Calculated properties

Calculations on gaseous AsBr3⁺ (doublet, cation of: arsenic tribromide) with ωB97X-D3(BJ) yield a As-Br distance (center to ligand) of 2.231 Å and a Br-As-Br angle of 110 degrees.